{"formula": "MgCd3S2Se2", "sg": "Amm2, No. 38", "xc": "DFT (PBEsol)", "calculated widest gap near the Fermi level [eV]": 1.091, "calculated gap between filled and empty levels [eV]": 1.091}
{"formula": "Ge2Si5C5", "sg": "P3m1, No. 156", "xc": "optPBE-vdW", "density of states within about 0.4 eV of the Fermi level [states/eV per atom]": 0.108}
{"formula": "LaRh2Zn5", "sg": "Immm, No. 71", "case": "Ag_Zn defect (9-fold site), 1 out of 20", "xc": "r2SCAN meta-GGA", "density of states within about 0.4 eV of the Fermi level [states/eV per atom]": 0.438}
{"formula": "ZrSnS4", "sg": "C2/c", "case": "sheet, 2 layers", "xc": "DFT-LDA", "calculated smallest direct gap [eV]": 1.047}
{"formula": "Ba2Cd2Sb3", "sg": "C2/m, No. 12", "case": "In_Cd defect (site 1 of 2), 1 out of 8", "xc": "PET-MAD-S 1.6 (machine-learned potential)", "substitution energy [eV]": 0.06}
{"formula": "Zr2Ti2C3N(11-20) slab", "sg": "R-3m, No. 166", "case": "slab thickness = 7.9 Å", "xc": "DFT (PBEsol)", "work function [eV]": 3.57}
{"formula": "Fe2AlB2", "sg": "P4/mbm, No. 127", "case": "Pb_Al defect, 1 out of 6", "xc": "r2SCAN meta-GGA", "substitution energy [eV]": 5.86}
{"formula": "VPd2NiGe2(001) slab", "sg": "P-4m2, No. 115", "case": "slab thickness = 19.9 Å", "xc": "optB88-vdW", "net magnetic moment [μB per atom]": 0.36}
{"formula": "Cd2HgZnSe4", "sg": "Amm2", "case": "Al substituting for Cd, 1 in 8", "xc": "optPBE-vdW", "remark": "doubtful: it includes the strain energy of another functional's geometry", "substitution energy [eV]": -0.29}
{"formula": "Zr3RhPd2Al3(10-10) slab", "sg": "P-62m, No. 189", "case": "slab thickness = 18.5 Å", "xc": "r2SCAN meta-GGA", "surface energy [J/m²]": 2.01}
{"formula": "C54 RuAl2", "xc": "DFT (PBEsol)", "formation energy [eV per atom]": -0.68}
{"formula": "RbTlS", "sg": "R3m, No. 160", "case": "neutral Tl_Rb defect, 36-atom simulation cell, with respect to the elemental phases", "xc": "r2SCAN meta-GGA", "formation energy [eV]": 1.23}